Computed values

We ran r2SCAN on ScNi4Ga (space group F-43m) and found that its net spin moment is 0.00 Bohr magnetons per atom.
When LiAu<sub>2</sub>Ga (space group #225) is calculated with r²SCAN, from the optical spectrum, the conduction-electron plasma energy is 8.43 eV.
We ran r²SCAN, from the optical spectrum on LiTiNi<sub>2</sub> (space group #225) and found that its conduction-electron plasma energy is 5.85 eV.
When L12 Cu3Al (space group Pm-3m) is calculated with r2SCAN, the ρ<sub>calc</sub> is 7.48 g/cm3, the energy above the lowest-energy combination of other phases is 11 meV per atom, the cohesive energy of the solid is 4.01 eV atom⁻¹ and the density of states at the Fermi level is 0.28 per eV per atom.
When full-Heusler Ru<sub>2</sub>NbGa is calculated with r²SCAN+rVV10, the formation enthalpy is -0.59 eV atom⁻¹.
When Li3TiS3Br (space group Amm2) is calculated with r²SCAN+rVV10, the ρ<sub>calc</sub> is 2.97 g/cm3 and the cohesive energy of the solid is 4.13 eV atom⁻¹.
We ran r2SCAN on NaLiMg2Cl6 (space group R3) and found that its formation enthalpy is -2.10 eV atom⁻¹.
When AlHg2LiCl6 (space group P1, No. 1) is calculated with PBEsol, the net spin moment is 0.00 Bohr magnetons per atom.